[MACE-MPA-0 (machine-learned potential)] Hf3C2 [R-3m]: formation energy from the elements = -0.9 eV per atom